First-principles data

compound & space group & case & method & CIELAB a* & b* & chroma C* & solar absorptivity of a planar surface [%] & daylight transmittance at a film thickness of 10 nm [%] & width of the photon-energy interval showing hyperbolic behaviour [eV] \\
\hline
SrLaTe2 & P-3m1 & wavelength: 633, thickness: 10 & r2SCAN meta-GGA & 8 & -12 & 14 & 68 & 83 & 0.25 \\